At the r2SCAN+D3(BJ) level, a neutral Zn vacancy in BeZnS2 (Pna21) (32-atom cell, from the pure elements) shows an E_f of 4.80 eV.